First-principles data

tetragonal YC$_2$, applied [100]–[001] shear of +1.8% by HISS -> density of states within about 0.2 eV of the Fermi level 0.211 states/eV per atom, mean Fermi velocity 10.87 10⁵ m/s, energy relative to the unstrained cell 0.306 meV/atom, shear stress 0.404 GPa
NbPd$_2$ (space group Immm), +1% axial strain in the [100] direction by DFT (r2SCAN) -> calculated band gap 0.00 eV
NaGaTe2 (space group I4/mcm, no. 140), on the lattice of InGaTe2 by DFT-PBEsol (remark: doubtful: the gap is so narrow that the bands may be crossed or inverted) -> calculated smallest direct gap 0.301 eV
In$_2$Al$_4$As$_3$Sb$_3$ (space group P3m1) by DFT-PBEsol -> lowest optical phonon at the zone centre (negative if imaginary) 27.90 cm⁻¹
LiAg$_2$SbSe$_4$ (space group I$\bar{4}$) by DFT (r2SCAN) -> calculated band gap 0.59 eV
CaTiIrAl (space group P$\bar{4}$2m) by optB88-vdW (remark: doubtful: it includes the strain energy of another functional's geometry) -> energy of formation -0.46 eV/atom
Ba$_5$Bi$_2$OSe (space group P4/mmm), using the Ba$_5$Bi$_2$OTe cell parameters by hybrid DFT (HSE06) -> elastic constant C33 51.88 GPa, elastic constant C44 18.33 GPa, Poisson's ratio (Hill average) 0.230, longitudinal speed of sound in a polycrystal 3.159 km/s, transverse speed of sound in a polycrystal 1.870 km/s, elastic Debye temperature 181.4 K
TaW4MoAs6 (space group P3m1), +1.6% uniaxial strain along [0001], other dimensions held by v2-sregTM -> density of states within about 0.4 eV of the Fermi level 1.038 states/eV per atom